Calculated properties

We ran PBEsol on a neutral O-site vacancy (VO) in Rb4IrO4 (space group #87) (supercell size: 36 atoms, reference: pure elements) (remark: not the ground state) and found that its E_form is 3.47 eV. We ran r2SCAN on a neutral Ag-on-Zr antisite in Zr2AgAl2 (space group P4/mbm) (40-atom cell, from the pure elements) and found that its E_form is 1.81 eV. We ran r2SCAN+rVV10 on neutral antisite Se on the S sublattice (SeS) in Ba4SSe3 (space group #166) (supercell size: 32 atoms, reference: pure elements) and found that its E_form is 0.23 eV. We ran r2SCAN+D4 on a neutral Te-site vacancy (VTe) in Mg2Zn2Se3Te (space group #8) (supercell size: 32 atoms, reference: pure elements) (remark: doubtful: it includes the strain energy of another functional's geometry) and found that its E_form is 3.53 eV. When a neutral Cu-site vacancy (VCu) (6-fold site) in CuFeSe2 (copper iron diselenide) (space group #111) (supercell size: 32 atoms, reference: pure elements) is calculated with PET-OMat-S (machine-learned potential), the E_form is 0.49 eV. When neutral interstitial vanadium in VAl2Cl8 (space group #15) (supercell size: 44 atoms, reference: pure elements) is calculated with r2SCAN+D3(BJ) (remark: doubtful: the pseudopotential, basis or grid may have caused an error), the E_form is 3.76 eV. When a neutral Si-site vacancy (VSi) in Ti4SiC2S (space group #187) (supercell size: 32 atoms, reference: pure elements) is calculated with optB88-vdW (remark: doubtful: it includes the strain energy of another functional's geometry), the E_form is 1.89 eV. We ran SevenNet-l3i5 (machine-learned potential) on a neutral O interstitial defect (O_i) in Y3PtAl3Ge2 (space group #189) (supercell size: 27 atoms, reference: pure elements) and found that its E_form is -2.80 eV. We ran r2SCAN on a neutral Br-on-Cl antisite in RbBrCl2 (space group R-3m) (48-atom cell, from the pure elements) and found that its E_form is 0.22 eV. We ran PBEsol on a neutral Pd vacancy in Ti4Nb3Pd (space group Pmmm) (32-atom cell, from the pure elements) and found that its E_form is 3.17 eV. We ran r2SCAN+rVV10 on a neutral Ni vacancy (next to 8 Mo and 4 W) in W3Mo3Ni2 (space group P4mm) (32-atom cell, from the pure elements) and found that its E_form is 3.08 eV. We ran r2SCAN on a neutral P vacancy in AlPO4 (space group Cmcm) (48-atom cell, from the pure elements) and found that its E_form is 15.20 eV. We ran HSE06 on a neutral At vacancy (next to 3 K and 3 Rb) in Rb2KAt3 (space group P-3m1) (24-atom cell, from the pure elements) (remark: doubtful: it includes the strain energy of another functional's geometry) and found that its E_form is 3.86 eV. When a neutral Zn-site vacancy (VZn) in CaCuZnAl (space group #160) (supercell size: 32 atoms, reference: pure elements) is calculated with HSE06 (remark: doubtful: it includes the strain energy of another functional's geometry), the E_form is 0.79 eV. We ran PBEsol on neutral antisite Al on the As sublattice (AlAs) (site 4 of 4) in Ga3Al2PAs4 (space group #1) (supercell size: 30 atoms, reference: pure elements) (remark: doubtful) and found that its E_form is 2.57 eV. When neutral antisite I on the Br sublattice (IBr) (5-fold site) in Rb2MoBr5I (space group #107) (supercell size: 36 atoms, reference: pure elements) is calculated with PET-OMat-S (machine-learned potential), the E_form is 0.56 eV. We ran HSE06 on a neutral Mg-site vacancy (VMg) in MgZn5O6 (space group #115) (supercell size: 48 atoms, reference: pure elements) (remark: doubtful: it includes the strain energy of another functional's geometry) and found that its E_form is 8.80 eV. We ran LDA on a neutral N interstitial in CrAl7 (space group Fm-3m) (32-atom cell, Al-rich) (remark: doubtful: it includes the strain energy of another functional's geometry) and found that its E_form is -1.85 eV. When neutral antisite Nb on the Mo sublattice (NbMo) (site 1 of 6) in TiNbMo14 (space group #65) (supercell size: 32 atoms, reference: pure elements) is calculated with vdW-DF3-opt2 (remark: doubtful: it includes the strain energy of another functional's geometry), the E_form is -0.28 eV. When a neutral N interstitial defect (N_i) in Sc6Au5Ga (space group #12) (supercell size: 36 atoms, reference: pure elements) is calculated with GAM (remark: doubtful: it includes the strain energy of another functional's geometry), the E_form is 0.11 eV. We ran SevenNet-l3i5 (machine-learned potential) on a neutral S-site vacancy (VS) in Cd2OS (space group #156) (supercell size: 36 atoms, reference: pure elements) and found that its E_form is 1.27 eV. We ran PET-OMAD-S+D3(BJ) (machine-learned potential) on a neutral Zn-site vacancy (VZn) (next to 2 S and 2 Se) in Zn4SSe2Te (space group #38) (supercell size: 32 atoms, reference: pure elements) and found that its E_form is 2.53 eV. We ran r2SCAN on a neutral Ge-site vacancy (VGe) (site 2 of 5) in Sn3Ge5 (space group #8) (32-atom supercell, Ge-rich conditions) and found that its E_form is 1.59 eV. We ran HSE06 on a neutral Al-site vacancy (VAl) (next to 4 As) in InAlPAs (space group #25) (supercell size: 32 atoms, reference: pure elements) (remark: doubtful: it includes the strain energy of another functional's geometry) and found that its E_form is 4.82 eV.